DFT results

With r2SCAN, we obtain for Gd2Si2O7 [P-1] (at 300 K) a lattice thermal conductivity of 1.7 W/(m K), an isotopically pure lattice thermal conductivity of 1.7 W/(m K), a lattice thermal conductivity in 100 nm grains of 1.5 W/(m K), a lattice thermal diffusivity of 0.74 mm²/s, an isochoric heat capacity of 2.32 MJ/(m³ K) and a heat capacity weighted anharmonic linewidth percent of frequency of 2.2.

Calculations on NaCl-type terbium(III) nitride (calculated at 600 K) with r2SCAN yield a frequency below which heat is carried (50%) of 115 cm-1 and a frequency below which heat is carried (90%) of 340 cm-1.

Calculations on YAsS3 [Ama2] with r2SCAN+rVV10 and r2SCAN yield a largest longitudinal e of 0.13 C/m², a largest longitudinal d of 3.9 pC/N, a largest shear d of 10.1 pC/N, a size of hydrostatic d of 3.2 pC/N, a largest longitudinal g of 48.1 mV m/N and a largest thickness coupling k2 of 1.0 %.

With r2SCAN and r2SCAN+rVV10, we obtain for In3ZrF7 [P1] (remark: signs depend on the cell's orientation) a Pockels coefficient (r32) of -5.08 pm/V, a Pockels coefficient (r42) of 3.55 pm/V, a Pockels coefficient (r51) of 3.48 pm/V, a Pockels coefficient (r21) of 3.14 pm/V, a Pockels coefficient (r22) of 2.61 pm/V and a Pockels coefficient (r31) of 2.47 pm/V.

With HSE06 with spin–orbit coupling, we obtain for free holes in Ga5AuTe8 [C2, #5] a Seebeck coefficient at 900 K (doping 1e+18 per cm³) of -65 μV/K, a Seebeck coefficient at 900 K (doping 1e+19 per cm³) of 334 μV/K, a Seebeck coefficient at 900 K (doping 1e+20 per cm³) of 234 μV/K and a Seebeck coefficient at 900 K (doping 1e+21 per cm³) of 74 μV/K.

Calculations on La2O2Te [P63/mmc] (at 600 K) with r2SCAN yield a median free path (heat carriers) of 18 nm, a median speed (heat carriers) of 2.4 km/s and a median lifetime (heat carriers) of 7.0 ps.

With r2SCAN with spin–orbit coupling, we obtain for electrons in Sr2Bi2O2Te3 [C2/m] (remark: The undoped crystal's own electrons and holes change the coefficient by 10 μV/K or more up to 10¹⁸ per cm³ at 600 K and up to 10¹⁹ at 900 K, and the second set's often at heavier doping and lower temperature too. Those values, of which some even have their sign reversed, hang on the gap, and on giving electrons and holes the same relaxation time. r2SCAN usually makes a gap too narrow. HSE06 gives these bands a gap of 0.84 eV) a highest power factor over relaxation time (300 K) of 27 ×10¹⁰ W/(m K² s), a highest power factor over relaxation time (600 K) of 54 ×10¹⁰ W/(m K² s) and a highest power factor over relaxation time (900 K) of 66 ×10¹⁰ W/(m K² s).

With r2SCAN with spin–orbit coupling, we obtain for free holes in ZrHf7O16 [I-4m2, #119] a Seebeck coefficient at 300 K (doping 1e+18 per cm³) of 782 μV/K, a Seebeck coefficient at 300 K (doping 1e+19 per cm³) of 584 μV/K, a Seebeck coefficient at 300 K (doping 1e+20 per cm³) of 387 μV/K and a Seebeck coefficient at 300 K (doping 1e+21 per cm³) of 199 μV/K.

With r2SCAN, we obtain for V23C6 [Fm-3m] a highest mode slope of 4.4 cm-1/GPa, a highest mode Gruneisen parameter of 1.77 and a bulk modulus of 240 GPa.

With r2SCAN+U and HSE06, we obtain for CrGaCoO4 [P4122, #91] a largest longitudinal e of 0.00 C/m², a largest longitudinal d of 0.0 pC/N, a largest shear d of 0.0 pC/N, a size of hydrostatic d of 0.0 pC/N, a largest longitudinal g of 0.0 mV m/N and a largest thickness coupling k2 of 0.0 %.

Calculations on electrons in CaO2 [Pna21] with r2SCAN with spin–orbit coupling yield a Seebeck coefficient at 300 K (doping 1e+18 per cm³) of -761 μV/K, a Seebeck coefficient at 300 K (doping 1e+19 per cm³) of -563 μV/K, a Seebeck coefficient at 300 K (doping 1e+20 per cm³) of -366 μV/K and a Seebeck coefficient at 300 K (doping 1e+21 per cm³) of -179 μV/K.

With HSE06 with spin–orbit coupling, we obtain for n-type carriers in Nb3TiO6 [R-3, #148] a Seebeck coefficient at 600 K (doping 1e+18 per cm³) of -753 μV/K, a Seebeck coefficient at 600 K (doping 1e+19 per cm³) of -554 μV/K, a Seebeck coefficient at 600 K (doping 1e+20 per cm³) of -356 μV/K and a Seebeck coefficient at 600 K (doping 1e+21 per cm³) of -156 μV/K.

Calculations on free holes in IrSiS [P21/c, #14] with r2SCAN with spin–orbit coupling (remark: The undoped crystal's own electrons and holes change the coefficient by 10 μV/K or more up to 10¹⁸ per cm³ at 900 K, and the second set's often at heavier doping and lower temperature too. Those values hang on the gap, and on giving electrons and holes the same relaxation time. r2SCAN usually makes a gap too narrow. HSE06 gives these bands a gap of 1.75 eV) yield a Seebeck coefficient at 900 K (doping 1e+18 per cm³) of 703 μV/K, a Seebeck coefficient at 900 K (doping 1e+19 per cm³) of 525 μV/K, a Seebeck coefficient at 900 K (doping 1e+20 per cm³) of 332 μV/K and a Seebeck coefficient at 900 K (doping 1e+21 per cm³) of 160 μV/K.

Calculations on MnNiZnF6 [P-31c, #163] with r2SCAN+U yield a rms displacement at 298 K (Zn, c) of 0.102 Å, a rms displacement at 298 K (Zn, perpendicular to c) of 0.081 Å, a rms displacement at 298 K (Ni, c) of 0.091 Å, a rms displacement at 298 K (Ni, perpendicular to c) of 0.077 Å, a rms displacement at 298 K (Mn, c) of 0.081 Å and a rms displacement at 298 K (Mn, perpendicular to c) of 0.086 Å.

With HSE06, we obtain for MoLa3O6 [R-3, #148] an electronic permittivity of 4.16, a refractive index of 2.04, a birefringence of 0.040, a reflectance below the gap of 0.117 and an electronic polarisability of 20.2 Å³ per formula unit.

Calculations on PtCdSr3O6 [R-3c, #167] (calculated at 300 K) with r2SCAN yield a cubic forces at classical thermal displacements percent of harmonic of 16, a four phonon percent of heat carrying phonons scattering of 5 and a tunnelling percent of conductivity of 9.

With r2SCAN with spin–orbit coupling, we obtain for SnCdCu2Te3S [Cm, #8] (remark: The undoped crystal's own electrons and holes change the coefficient by 10 μV/K or more up to 10¹⁸ per cm³ at 300 K, up to 10¹⁹ at 600 K and up to 10²⁰ at 900 K, and the second set's often at heavier doping and lower temperature too. Those values, of which some even have their sign reversed, hang on the gap, and on giving electrons and holes the same relaxation time. r2SCAN usually makes a gap too narrow. HSE06 gives these bands a gap of 0.62 eV) a undoped Seebeck coefficient with scattering by density of states (300 K) of -213 μV/K, a undoped Seebeck coefficient with scattering by density of states (600 K) of -155 μV/K and a undoped Seebeck coefficient with scattering by density of states (900 K) of -122 μV/K.

With r2SCAN, we obtain for SnZnSrF6 [P312, #149] (remark: signs depend on the cell's orientation) a second-harmonic coefficient (d22) of -0.57 pm/V.

Calculations on 14H-carborundum [P3m1, #156] with r2SCAN yield a strongest Raman line of 791 cm-1, a strongest Raman line percent of area of 32, a strongest Raman line efficiency of 47 ×10⁻⁹ per cm per sr, a total Raman efficiency of 150 ×10⁻⁹ per cm per sr and a mean electronic permittivity of 6.60. Experimentally, SiC (phase not stated) has an electronic permittivity of 6.52 (300 K).

With PBEsol+U, we obtain for Ba2Cu3F12 [P-1] (remark: without LO-TO splitting) a top optical phonon of 523 cm-1.

With r2SCAN, we obtain for Ga2MgGeN4 [I-42m, #121] a static permittivity of 9.3.

With r2SCAN, we obtain for MgCu2GeSe4 [I-42m, #121] (calculated at 300 K) a lattice thermal conductivity within one 100 nm grain (a) of 2.5 W/(m K), a lattice thermal conductivity within one 100 nm grain (b) of 2.5 W/(m K) and a lattice thermal conductivity within one 100 nm grain (c) of 1.9 W/(m K).

Calculations on ScSnMoO6 [P42nm] with r2SCAN+U (remark: without LO-TO splitting) yield a top optical phonon of 793 cm-1.

Calculations on CrSr3N3 [P63/m, #176] with r2SCAN with spin–orbit coupling (remark: The undoped crystal's own electrons and holes change the coefficient by 10 μV/K or more up to 10²⁰ per cm³ at 300 K, up to 10²¹ at 600 K and up to 10²¹ at 900 K, and the second set's often at heavier doping and lower temperature too. Those values, of which some even have their sign reversed, hang on the overlap, and on giving electrons and holes the same relaxation time. r2SCAN can close a real gap. HSE06 gives these bands no gap) yield a undoped Seebeck coefficient with scattering by density of states (300 K) of -5 μV/K, a undoped Seebeck coefficient with scattering by density of states (600 K) of -9 μV/K and a undoped Seebeck coefficient with scattering by density of states (900 K) of -8 μV/K.

With r2SCAN, we obtain for PtZnTeO6 [P42nm, #102] (calculated at 300 K) a lattice thermal conductivity within one 100 nm grain (a) of 9.8 W/(m K), a lattice thermal conductivity within one 100 nm grain (b) of 9.8 W/(m K) and a lattice thermal conductivity within one 100 nm grain (c) of 10 W/(m K).

Calculations on weberite-type TaDy3O7 [C2221, #20] with r2SCAN yield an electronic permittivity of 4.23, an ionic permittivity of 17.7, a refractive index of 2.06, a birefringence of 0.044, a reflectance below the gap of 0.119 and an electronic polarisability of 18.0 Å³ per formula unit.

With r2SCAN, we obtain for perovskite IrSrO3 [Pnma, #62] a compliances at 0 K (S11) of 8.85 1/TPa, a compliances at 0 K (S22) of 4.61 1/TPa, a compliances at 0 K (S33) of 7.95 1/TPa, a compliances at 0 K (S12) of -1.55 1/TPa, a compliances at 0 K (S13) of -5.08 1/TPa and a compliances at 0 K (S23) of -1.37 1/TPa.

With r2SCAN, we obtain for Rh2PdMgO6 [Cmmm, #65] (remark: has imaginary modes; without LO-TO splitting) a top optical phonon of 756 cm-1.

With r2SCAN, we obtain for lithium nitridoferrate(III) (Li3FeN2) [Ibam, #72] (calculated at 600 K) a frequency below which heat is carried in 100 nm grains (50%) of 157 cm-1 and a frequency below which heat is carried in 100 nm grains (90%) of 371 cm-1.

With r2SCAN+U and HSE06, we obtain for MnSr2SbO6 [I4/m, #87] an electronic permittivity of 4.28, an ionic permittivity of 12.7, a refractive index of 2.07, a birefringence of 0.075, a reflectance below the gap of 0.121 and an electronic polarisability of 15.6 Å³ per formula unit.

With r2SCAN, we obtain for ZnAgY2As2O2 [P-4m2, #115] (calculated at 300 K) a median free path (heat carriers) of 3.2 nm, a median speed (heat carriers) of 2.3 km/s and a median lifetime (heat carriers) of 1.3 ps.

With r2SCAN, we obtain for In3Mg [Pm-3m, #221] a plasma energy of 8.7 eV, a root mean square Fermi speed of 1.49 ×10⁶ m/s, a states of both spins at Fermi level of 0.32 per eV per atom, an electron phonon coupling lambda of 0.58, a transport electron phonon coupling of 0.53 and a phonon energy below which half of the transport coupling lies of 7.3 meV.